Calculations on Zr incorporated on the Hf sublattice (Zr_Hf) in HfTiAl2 intermetallic (P4/mmm) (1-in-8 replacement) with r2SCAN meta-GGA yield a mean density of states in a window of roughly ±0.4 eV centred on E_F of 0.731 states/eV per atom. With r2SCAN meta-GGA, we obtain for a neutral O monovacancy (V_O) in Zr3AlO (zirconium aluminum oxide) (Cmcm) (30-atom simulation cell) a mean density of states in a window of roughly ±0.4 eV centred on E_F of 0.647 states/eV per atom. Calculations on hexagonal tungsten monocarbide (P-6m2) with HSEsol yield a mean density of states in a window of roughly ±0.4 eV centred on E_F of 0.100 states/eV per atom. With r2SCAN meta-GGA, we obtain for As incorporated on the Al sublattice (As_Al) in Hf3AlN (hafnium aluminum nitride) (Cmcm) (1-in-6 replacement) a mean density of states in a window of roughly ±0.4 eV centred on E_F of 0.444 states/eV per atom.